| compound | system | theory | remark | harmonic wavenumber (intensity-weighted mean) [cm-1] |
|---|---|---|---|---|
| hydroxylated (101) face of α-cristobalite SiO₂ with 4.9 OH nm⁻² present as single silanols | band of the skeletal bend at CH bonded to two C and Hf (mixed with the bend of CH bonded to two C and Hf; skeletal bend at Hf bonded to five C and three O; the higher in wavenumber of 2 such; 2 modes per cell) at the reacting site before the step O-Hf(C5H5)(OH)2* + H2O → O-Hf(OH)3* + CpH (earlier: HfCp(NMe2)3 binds at O-H and loses NMe2 as HNMe2, then H2O replaces the grafted group's NMe2 with OH, releasing HNMe2 (twice)), slab model with a cell area of 1.6 nm² | r2SCAN+rVV10 | such values missed their lab check in r2SCAN+rVV10 | 859 |